We ran SevenNet-0 (machine-learned potential) on As on the Te site in Cd2HgSe2Te (space group Imm2) (1 of 5 replaced) and found that its energy of substitution is 0.68 eV.

When Hf6InGaN (space group F-43m) is calculated with rMS-RPBEl, the DOS near EF (about ±0.4 eV) is 0.756 states/eV per atom and the E_mix (ref. Hf6In2N and Hf6Ga2N, both Fm-3m) is 7.513 meV per atom.

When the (001) surface plane of Cs2PdH2 (space group Pnnm) (13.6 Å thick film) is calculated with r2SCAN, the electron affinity χ is 1.01 eV.

When W substituting for Ta in TaNi2Al5 (space group I4/mmm) (1 in 5) is calculated with MN15-L, the DOS near EF (about ±0.4 eV) is 0.325 states/eV per atom.

We ran r2SCAN on a neutral Si monovacancy (site 3 of 9) in Ge7Si9 (space group Cm) (supercell of 48 atoms, under silicon-rich conditions) (remark: doubtful) and found that its defect formation enthalpy ΔHf is 3.46 eV.

When a neutral Te vacancy (next to 4 Cd) in Mg2Cd2ZnTe5 (space group I-4m2) (50-atom cell, from the pure elements) is calculated with PBEsol, the defect formation enthalpy ΔHf is 2.41 eV.

We ran r2SCAN+rVV10 on the (110) surface plane of cubic BaF2 (space group Fm-3m) (6.5 Å thick film) and found that its E_vac − E_VBM is 6.53 eV.

When Zr on the Ba site (14-fold site) in Ba2Mg3Si4 (space group P-1) (1 of 8 replaced) is calculated with MS0, the DOS near EF (about ±0.4 eV) is 0.301 states/eV per atom.

We ran LDA on a neutral Ga monovacancy (site 1 of 3) in Ga5AlN6 (space group C222) (24 atoms/cell) (remark: doubtful: the cell, or its vacuum, may be too small for this result) and found that its total spin moment per cell is 0.500 Bohr magnetons and its highest spin magnetic moment among all atomic sites is 0.167 Bohr magnetons.

When Ta4NbTe4 (space group I4/m) is calculated with LDA (remark: doubtful: it includes the strain energy of another functional's geometry), the E_f is -0.21 eV per atom.

We ran HSE06 on Ti2PBi (space group P63/mmc) and found that its theoretical VBM–CBM gap is 0.00 eV.

When neutral Sr on the Rh site (site 3 of 3) in Sr2Rh4NiSb3 (space group P-4m2) (30 atoms/cell) is calculated with r2SCAN (remark: doubtful), the total spin moment per cell is 0.669 Bohr magnetons.